Simulation summary

formula, symmetry, method, calculated VBM–CBM gap [eV]
TiPbAs₂O₈, #12, DFT-HSE06, 3.91